Computed values

formula; case; theory; remark; result
freestanding (-111)-oriented monoclinic HfO2 (P21/c) thin film with a thickness of 5 cation layers; with 4 H2O taken up on each face per 44 Å² cell; r2SCAN+rVV10; "not checked against measurements; some molecules are loosely bound and turn easily; sensitive to the arrangement of H"; "effective coordination number in cation layer 1 (counted from the face with the higher vacuum level) 6.7; effective coordination number in cation layer 2 (counted from the face with the higher vacuum level) 6.8; effective coordination number in cation layer 3 (counted from the face with the higher vacuum level) 6.8; effective coordination number in cation layer 4 (counted from the face with the higher vacuum level) 6.8; effective coordination number in cation layer 5 (counted from the face with the higher vacuum level) 6.7"
unsupported 4-cation-layer ZrO2 (010) slab cleaved from the antipolar Pbca phase; indexed on a 10.1 × 5.3 × 5.1 Å cell, bare; r2SCAN+rVV10; not checked against measurements; "effective coordination number in cation layer 1 (counted from the surface, mean of both faces) 5.2; effective coordination number in cation layer 2 (counted from the surface, mean of both faces) 6.7"
vacuum-separated Hf0.5Zr0.5O2 (100) slab containing 8 cation planes and constructed from the tetragonal structure (space group P42/nmc); indexed on a 3.6 × 3.6 × 5.2 Å cell, Hf and Zr in alternate planes, with 3 × (O replaced by NH) on each face per 37 Å² cell; r2SCAN+rVV10; "not checked against measurements; it may have no barrier to the lower form; only metastable"; "effective coordination number in cation layer 1 (counted from the surface, mean of both faces) 5.5; effective coordination number in cation layer 2 (counted from the surface, mean of both faces) 6.6; effective coordination number in cation layer 3 (counted from the surface, mean of both faces) 6.9; effective coordination number in cation layer 4 (counted from the surface, mean of both faces) 6.7"
isolated slab of 6 cation layers cleaved from bulk α-Al2O3 (corundum, R-3c) along the (11-20) plane; indexed on a 4.8 × 4.8 × 13.0 Å cell, with 5 H2O taken up on each face per 36 Å² cell; r2SCAN+rVV10; not checked against measurements; "effective coordination number in cation layer 1 (counted from the surface, mean of both faces) 5.8; effective coordination number in cation layer 2 (counted from the surface, mean of both faces) 5.8; effective coordination number in cation layer 3 (counted from the surface, mean of both faces) 5.8"